Simulation summary

At the r2SCAN+rVV10 level, α-cristobalite SiO₂(101) with 4.9 OCH₃ per nm² and adsorbed HBr (coverage 0.61 per nm², reacted: split into CH3Br (with CH3 from the surface, unbound) and H (on O), 1 Br-H bond opened) (remark: not checked against measurements; other products may be lower) shows a ΔE_ads, reactive, from the gas phase (exothermic < 0) of -0.81 eV.
At the r2SCAN+rVV10 level, MoCl₅ adsorbate on a hydroxylated In₂O₃(111) surface (bixbyite structure) with a bridging OH coverage of 3.4 per nm² (coverage 0.56 per nm², reacted: split into MoOCl4 (with O from the surface, on In and O) and Cl (on In), 1 Mo-Cl bond opened) (remark: not checked against measurements; other products may be lower) shows a ΔE_ads, reactive, from the gas phase (exothermic < 0) of -4.29 eV.
According to HSE06-D3//r2SCAN+rVV10, trisilylamine adsorbed on Ge(100)-(2×1), with one OH and one H on each dimer, and every OH on the same side of the row (coverage 0.78 per nm², reacted: split into Si3NOH9 (with OH from the surface, unbound) and H (on Ge), 1 Si-H bond opened) (remark: not checked against measurements; other products may be lower) has a ΔE_ads, reactive, from the gas phase (exothermic < 0) of -1.72 eV.
According to rev-vdW-DF2//r2SCAN+rVV10, SiMe2Cl2 adsorbed on bare monoclinic HfO2(-111) (coverage 0.76 per nm², reacted: split into SiC2H6Cl (on Hf and O) and Cl (on Hf), 1 Si-Cl bond opened) (remark: not checked against measurements; other products may be lower) has a ΔE_ads, reactive, from the gas phase (exothermic < 0) of -2.41 eV.
According to RPBE, adsorbed PH₃ on clean RuO₂(110) (coverage 0.85 per nm², reacted: split into PH2 (on O and Ru) and H (on Ru), 1 P-H bond opened) (remark: the same calculation in r2SCAN+rVV10 missed its lab check; the slab's magnetism is unchecked; other products may be lower) has a ΔE_ads, reactive, from the gas phase (exothermic < 0) of -1.14 eV.
At the rev-vdW-DF2 level, SiHCl3 adsorbed on bare Ta(110) (coverage 0.81 per nm², reacted: split into SiCl (on Ta), H (on Ta) and 2 × Cl (on Ta), 1 Si-H and 2 Si-Cl bonds opened) (remark: the same calculation in r2SCAN+rVV10 missed its lab check; other products may be lower) shows a ΔE_ads, reactive, from the gas phase (exothermic < 0) of -5.85 eV.
At the r2SCAN+rVV10 level, SiMe3Cl adsorbed on fluorinated bixbyite Y2O3(111), with 9.3 F per nm² (coverage 0.52 per nm², reacted: split into SiC3H9 (on O) and Cl (on Y), 1 Si-Cl bond opened) (remark: not checked against measurements; one of several forms of this termination; other products may be lower) shows a ΔE_ads, reactive, from the gas phase (exothermic < 0) of -1.96 eV.
According to r2SCAN+rVV10, CH3COOH* on bare NiO(100) (coverage 0.73 per nm², reacted: split into C2H3O2 (on Ni) and H (on O), 1 O-H bond opened) (remark: not checked against measurements; no Hubbard U; other products may be lower) has a ΔE_ads, reactive, from the gas phase (exothermic < 0) of -1.43 eV.
At the rev-vdW-DF2 level, hafnium tetrakis(dimethylamide) on bare IrO₂(110) (coverage 0.83 per nm², reacted: split into HfC8H23N4 (on Ir and O) and H (on Ir), 1 C-H bond opened) (remark: the same calculation in r2SCAN+rVV10 missed its lab check; the thin slab distorts) shows a ΔE_ads, reactive, from the gas phase (exothermic < 0) of -6.67 eV.
According to ωB97M-V//r2SCAN+rVV10, BuSH adsorbed on bare monoclinic ZrO2(-111) (coverage 0.75 per nm², reacted: split into C4H9S (on Zr) and H (on O), 1 S-H bond opened) (remark: not checked against measurements; other products may be lower) has a ΔE_ads, reactive, from the gas phase (exothermic < 0) of -1.83 eV.
At the r2SCAN+rVV10 level, diethylzinc on bare GaSb(110) (coverage 0.63 per nm², reacted: split into ZnC2H5 (on Sb) and C2H5 (on Ga), 1 Zn-C bond opened) (remark: this method missed its lab check; other products may be lower) shows a ΔE_ads, reactive, from the gas phase (exothermic < 0) of -1.41 eV.
According to r2SCAN+rVV10, CF₂ adsorbed on GaN(0001) with 3/4 of the surface Ga atoms capped by H (coverage 0.95 per nm², reacted: CHF2 (with H from the surface, on Ga)) (remark: not checked against measurements; the slab has an unscreened polarization field; other products may be lower) has a ΔE_ads, reactive, from the gas phase (exothermic < 0) of -2.86 eV.
According to HSE06-D3//r2SCAN+rVV10, clean amorphous Al₂O₃ with adsorbed WF₆ (coverage 0.90 per nm², reacted: split into WF5 (on Al and O) and F (on Al), 1 W-F bond opened) (remark: not checked against measurements; one small patch, and a learned potential made the glass; other products may be lower) has a ΔE_ads, reactive, from the gas phase (exothermic < 0) of -3.21 eV.
According to ωB97M-V//r2SCAN+rVV10, adsorbed H₂O₂ on clean Cu₂O(111) (coverage 0.81 per nm², reacted: split into 2 × OH (on Cu), 1 O-O bond opened) (remark: other products may be lower) has a ΔE_ads, reactive, from the gas phase (exothermic < 0) of -2.87 eV.
At the ωB97M-V//r2SCAN+rVV10 level, Si2Cl6 adsorbed on bare GaAs(110) (coverage 0.74 per nm², reacted: split into Si2Cl5 (on As) and Cl (on Ga), 1 Si-Cl bond opened) (remark: the same calculation in r2SCAN+rVV10 missed its lab check; other products may be lower) shows a ΔE_ads, reactive, from the gas phase (exothermic < 0) of -1.61 eV.
According to HSE06-D3//r2SCAN+rVV10, SF₆ on the bare (0001) facet of hexagonal La₂O₃ (coverage 0.83 per nm², reacted: split into SF4 (on La) and 2 × F (on La), 2 S-F bonds opened) (remark: not checked against measurements; other products may be lower) has a ΔE_ads, reactive, from the gas phase (exothermic < 0) of -1.36 eV.
At the RPBE-D3//r2SCAN+rVV10 level, dicobalt hexacarbonyl tert-butylacetylene adsorbed on bare β-Si3N4(0001) (coverage 0.67 per nm², reacted: split into Co2C12H9O6 (on N and Si) and H (on N), 1 C-H bond opened) (remark: not checked against measurements; the surface is metastable, as it has a lower form; other products may be lower) shows a ΔE_ads, reactive, from the gas phase (exothermic < 0) of -5.83 eV.
According to HSE06-D3//r2SCAN+rVV10, HBr/F-covered AlN(0001), 3 F per 4 top Al (coverage 1.00 per nm², reacted: split into Br (on Al) and H (on F), 1 Br-H bond opened) (remark: not checked against measurements; the slab has an unscreened polarization field; other products may be lower) has a ΔE_ads, reactive, from the gas phase (exothermic < 0) of -1.46 eV.
According to ωB97M-V//r2SCAN+rVV10, adsorbed XeF₂ on clean MgO(100) (coverage 0.71 per nm², reacted: split into Xe (unbound) and 2 × F (on Mg), 2 Xe-F bonds opened) (remark: not checked against measurements; other products may be lower) has a ΔE_ads, reactive, from the gas phase (exothermic < 0) of -1.45 eV.
At the r2SCAN+rVV10 level, HCOOH on the clean Ti-terminated TiN(111) surface (coverage 1.08 per nm², reacted: split into OH (on Ti) and CHO (on Ti), 1 C-O bond opened) (remark: this method missed its lab check; the slab's magnetism is unchecked; the slab's magnetism is probably much exaggerated; other products may be lower) shows a ΔE_ads, reactive, from the gas phase (exothermic < 0) of -6.03 eV.
At the HSE06-D3//r2SCAN+rVV10 level, CF₂ adsorbed on a bare anatase TiO₂(001) slab (coverage 0.78 per nm², reacted: split into CF (on O and Ti) and F (on Ti), 1 C-F bond opened) (remark: not checked against measurements; the real surface's reconstruction is left out; the surface is metastable, as it has a lower form; other products may be lower) shows a ΔE_ads, reactive, from the gas phase (exothermic < 0) of -3.67 eV.
According to rev-vdW-DF2, TaCl₅ on a (2×1)-O overlayer at threefold hollows on W(110), θ_O = 1/2 ML (coverage 0.88 per nm², reacted: split into TaCl3 (on O and W) and 2 × Cl (on W), 2 Ta-Cl bonds opened) (remark: not checked against measurements; other products may be lower) has a ΔE_ads, reactive, from the gas phase (exothermic < 0) of -2.60 eV.
According to rev-vdW-DF2, TaCl₅ at bare θ-TaN(0001) with Ta termination (coverage 1.12 per nm², reacted: split into TaCl3 (on Ta) and 2 × Cl (on Ta), 2 Ta-Cl bonds opened) (remark: the same calculation in r2SCAN+rVV10 missed its lab check; the surface is metastable, as it has a lower form; other products may be lower) has a ΔE_ads, reactive, from the gas phase (exothermic < 0) of -6.64 eV.
According to r2SCAN+rVV10, WCl₅ adsorbed at a hydroxylated wurtzite ZnO(0001) surface bearing 5.6 OH in bridging sites per nm² (coverage 0.92 per nm², reacted: WOCl5 (with O from the surface, on Zn)) (remark: not checked against measurements; the slab has an unscreened polarization field; other products may be lower) has a ΔE_ads, reactive, from the gas phase (exothermic < 0) of -4.69 eV.
According to ωB97M-V//r2SCAN+rVV10, SiMe3Cl adsorbed on bare 4H-SiC(11-20) (coverage 0.93 per nm², reacted: split into SiC2H6Cl (on C and Si) and CH3 (on Si), 1 Si-C bond opened) (remark: the same calculation in r2SCAN+rVV10 missed its lab check; other products may be lower) has a ΔE_ads, reactive, from the gas phase (exothermic < 0) of -3.37 eV.
According to HSE06-D3//r2SCAN+rVV10, EtSH adsorbed on bare tetragonal SrTiO3(001), SrO-ended (coverage 0.83 per nm², reacted: split into C2H5S (on Sr) and H (on O), 1 S-H bond opened) (remark: not checked against measurements; the real surface's reconstruction is left out; other products may be lower) has a ΔE_ads, reactive, from the gas phase (exothermic < 0) of -2.11 eV.
According to r2SCAN+rVV10, Ta(NtBu)(NEt2)3 adsorbed on bare Ti(0001) (coverage 0.64 per nm², reacted: split into TaC16H36N4 (on Ti) and 3 × H (on Ti), 4 C-H bonds opened and 1 Ta-H bond formed) (remark: this method missed its lab check; the slab's magnetism is unchecked; the slab's magnetism is probably much exaggerated; other products may be lower) has a ΔE_ads, reactive, from the gas phase (exothermic < 0) of -6.41 eV.
According to RPBE-D3//r2SCAN+rVV10, InMe3 adsorbed on bare Si(111), with adatoms and rest atoms (2×2) (coverage 0.65 per nm², reacted: split into InCH3 (on Si) and 2 × CH3 (on Si), 2 In-C bonds opened) (remark: the same calculation in r2SCAN+rVV10 missed its lab check; other products may be lower) has a ΔE_ads, reactive, from the gas phase (exothermic < 0) of -3.89 eV.
According to r2SCAN+rVV10, adsorbed MoO₂Cl₂ on bare Ni(100) (coverage 1.04 per nm², reacted: split into MoO2Cl (on Ni) and Cl (on Ni), 1 Mo-Cl bond opened) (remark: this method missed its lab check; other products may be lower) has a ΔE_ads, reactive, from the gas phase (exothermic < 0) of -4.19 eV.
According to r2SCAN+rVV10, acetic acid adsorbed on bare rutile GeO2(110) (coverage 0.93 per nm², reacted: split into C2H3O2 (on Ge) and H (on O), 1 O-H bond opened) (remark: depends on the slab's thickness; other products may be lower) has a ΔE_ads, reactive, from the gas phase (exothermic < 0) of -2.71 eV.
According to vdW-DF2, acetylacetone (enol) adsorbed on bare Nb(110) (coverage 0.81 per nm², reacted: split into C5H7O2 (on Nb) and H (on Nb), 1 O-H bond opened) (remark: the same calculation in r2SCAN+rVV10 missed its lab check; other products may be lower) has a ΔE_ads, reactive, from the gas phase (exothermic < 0) of -3.98 eV.
At the r2SCAN+rVV10 level, SiH3(NMe2) adsorbed on bare monoclinic WO3(001) (coverage 0.92 per nm², reacted: its Si on 1 O, rearranged, and in the adsorbate 1 Si-H bond opened and 1 N-H bond formed) (remark: not checked against measurements; electrons probably enter the slab's conduction band, so it's sensitive to the cell and method; other products may be lower) shows a ΔE_ads, reactive, from the gas phase (exothermic < 0) of -3.01 eV.